{"compound": "amorphous mixed oxide of indium, gallium and zinc in the atomic proportions 10:1:1", "system": "O atom (neighbours In at 2.11 Å (which has 5 O), In at 2.20 Å (5 O), In at 2.21 Å (5 O), In at 2.30 Å (4 O); 2.7 Å from the defect) at an O vacancy (charge 0; the missing O was bonded to 4 In; nearest metals In at 1.5 Å, In at 1.9 Å, In at 2.4 Å, In at 2.6 Å and In at 3.7 Å), broadening of 1 eV, energy axis shifted so the ZnO peak matches experiment", "method": "r2SCAN with half a core hole", "remark": "not checked against measurements; a learned potential made the glass; includes a lasting rearrangement of the glass", "O K-edge absorption cross section at the 1st of 4 peaks [Mb]": 1.06, "σ_abs at O K-edge peak 2 of 4 [Mb]": 0.91, "photoabsorption cross-section σ at the 3rd of 4 O K-edge peaks [Mb]": 0.74, "O K-edge XAS intensity at the top of peak 4 of 4 (as a cross section) [Mb]": 0.40}
{"compound": "amorphous GaZnO_x (Ga/Zn = 2/1)", "system": "O atom (neighbours Ga at 1.81 Å (which has 4 O), Zn at 1.84 Å (4 O), Zn at 1.95 Å (4 O)), melt-quench model no. 5, without defects, 1 eV smearing, energy calibration from the experimental ZnO peak position", "method": "r2SCAN with a full core hole", "remark": "not checked against measurements; a learned potential made the glass", "O K-edge absorption cross section at the 1st of 3 peaks [Mb]": 1.23, "σ_abs at O K-edge peak 2 of 3 [Mb]": 0.47, "photoabsorption cross-section σ at the 3rd of 3 O K-edge peaks [Mb]": 0.44}
{"compound": "amorphous Ga-Zn oxide (Ga:Zn = 1:5)", "system": "O atom (neighbours Ga at 1.85 Å (which has 4 O), Zn at 1.97 Å (4 O), Zn at 2.01 Å (4 O), Zn at 2.03 Å (3 O); 3.35 Å from the defect) at an O vacancy (charge 0; the missing O was bonded to 4 Zn; nearest metals Zn at 1.5 Å, Zn at 1.7 Å, Zn at 2.4 Å, Zn at 2.9 Å and Zn at 3.0 Å), 1 eV broadening, energy scale calibrated to ZnO's measured peak", "method": "r2SCAN with a full core hole", "remark": "not checked against measurements; a learned potential made the glass; includes a lasting rearrangement of the glass", "O K-edge absorption cross section at the 1st of 2 peaks [Mb]": 1.21, "σ_abs at O K-edge peak 2 of 2 [Mb]": 1.20}
{"compound": "amorphous GaZnO_x (Ga/Zn = 1/2)", "system": "O atom (neighbours Zn at 1.90 Å (which has 4 O), Zn at 1.98 Å (4 O), Zn at 1.98 Å (4 O), Zn at 2.03 Å (4 O)), melt-quench model no. 4, without defects, 1 eV smearing, energy calibration from the experimental ZnO peak position", "method": "LAK with a full core hole on r2SCAN geometries", "remark": "not checked against measurements; a learned potential made the glass", "O K-edge absorption cross section at the 1st of 3 peaks [Mb]": 1.13, "σ_abs at O K-edge peak 2 of 3 [Mb]": 0.46, "photoabsorption cross-section σ at the 3rd of 3 O K-edge peaks [Mb]": 0.36}